First-principles data

Formula & Symmetry & Theory & Result \\
\hline
SrRhSn$_3$ & I4mm, No. 107 & r2SCAN & states at the Fermi level per eV per atom of its element (Sr 4d) 0.24; states at the Fermi level per eV per atom of its element (Rh 4d) 0.38; states at the Fermi level per eV per atom of its element (Sn 5s) 0.057; states at the Fermi level per eV per atom of its element (Sn 5p) 0.29 \\
CsTl$_2$CrCl$_6$ & P2$_1$/c, No. 14 & r2SCAN+U+rVV10 & site moments (Cr) 2.74 μB \\